[HSE06 hybrid DFT] Ta3SnGe5 (tantalum tin germanide) (C2): ΔE_f = -0.19 eV per atom
[r2SCAN+D3(BJ)] HfTiVS6 (P3m1): ΔE_f = -1.48 eV per atom
[DFT (PBEsol)] NbTaSc2N4O2 (Pm): ΔE_f = -1.88 eV per atom
[r2SCAN meta-GGA] Pd2PtZn2O8 (palladium platinum zinc oxide) (C2/m): ΔE_f = -0.89 eV per atom
[SevenNet-0 (machine-learned potential)] Ru3Pt (Imm2): ΔE_f = 0.01 eV per atom
[MACE-MPA-0 (machine-learned potential)] intermetallic Sc4NiAu2Ga (R-3m): ΔE_f = -0.66 eV per atom
[TM] IrAuF6 (iridium gold fluoride) (R-3) (remark: doubtful: it includes the strain energy of another functional's geometry): ΔE_f = -1.21 eV per atom
[PET-OMat-S (machine-learned potential)] MoTa2Se2Te4 (P3m1) (remark: doubtful: it includes the strain energy of another functional's geometry): ΔE_f = -0.39 eV per atom
[mBEEF] PbCs2Cl5Br (I4mm): ΔE_f = -1.55 eV per atom
[HSE06 hybrid DFT] Hf4C3N (Cmmm) (remark: doubtful: it includes the strain energy of another functional's geometry): ΔE_f = -1.37 eV per atom
[HSE06 hybrid DFT] Ga4Se3S2 (C2/m) (remark: doubtful: it includes the strain energy of another functional's geometry): ΔE_f = -0.48 eV per atom
[DFT (PBEsol)] ordered Cd0.125Zn0.875Se (P3m1): ΔE_f = -0.64 eV per atom
[PET-OMat-S (machine-learned potential)] intermetallic Nb2Ru5Ir (Pmmm): ΔE_f = -0.20 eV per atom
[r2SCAN meta-GGA] Hf3CoO (hafnium cobalt oxide) (Cmcm): ΔE_f = -1.32 eV per atom
[RPA@PBEsol] intermetallic TiMnCo2 (P4/mmm) (remark: doubtful: it includes the strain energy of another functional's geometry): ΔE_f = -0.25 eV per atom
[MS-B86bl] intermetallic Pt2Ni3AgAl6 (Amm2) (remark: doubtful: it includes the strain energy of another functional's geometry): ΔE_f = -0.69 eV per atom